hybrid DFT (HSE06) run on ordered Cd0.5Zn0.5Te in Cm, Cd(i) center finished: (+2/+1) level relative to the valence band maximum = 1.19 eV, (+2/+1) level's depth below the conduction band minimum = 0.64 eV, (+1/0) level relative to the valence band maximum = 1.43 eV, (+1/0) level's depth below the conduction band minimum = 0.40 eV
hybrid DFT (HSE06) run on YCuTe2 in P3m1, N on Te's site, site 1b at 1/3 2/3 0.75 finished: (0/-1) level relative to the valence band maximum = 0.02 eV, (0/-1) level's depth below the conduction band minimum = 1.10 eV
hybrid DFT (HSE06) run on α-quartz SiO2 in P3221, vacancy of Si next to interstitial H finished: (+1/0) level relative to the valence band maximum = 2.35 eV, (+1/0) level's depth below the conduction band minimum = 5.44 eV
hybrid DFT (HSE06) run on MgGeTeO6 in P-31c, V(Ge) center finished: (-2/-3) level relative to the valence band maximum = 3.46 eV, (-2/-3) level's depth below the conduction band minimum = 1.27 eV, (-3/-4) level relative to the valence band maximum = 3.56 eV, (-3/-4) level's depth below the conduction band minimum = 1.17 eV
r2SCAN with HSE06 band edges run on CaSc2S4 in Pnma, H(i) center finished: (+1/-1) level relative to the valence band maximum = 1.79 eV, (+1/-1) level's depth below the conduction band minimum = 0.48 eV
r2SCAN with HSE06 band edges run on Sr5Mo2N7 in P-1, S(N) center, 2i Wyckoff site with reduced coordinates (0.47, 0.35, 0.42) (remark: further charges may be stable) finished: (+1/0) level relative to the valence band maximum = 1.27 eV, (+1/0) level's depth below the conduction band minimum = 0.82 eV
hybrid DFT (HSE06) run on SrCuScS3 in Cmcm, F(S) center, on the 8f position with (x, y, z) = (0, 0.37, 0.56) finished: (+1/0) level relative to the valence band maximum = 1.85 eV, (+1/0) level's depth below the conduction band minimum = 0.04 eV
DFT (r2SCAN) run on h-BN, Be(B)–V(B) complex (remark: Be_B–v_B(-3) may not be converged; Be_B–v_B(-4) may not be converged; Be_B–v_B can rearrange into a lower defect) finished: (-3/-4) level relative to the valence band maximum = 4.78 eV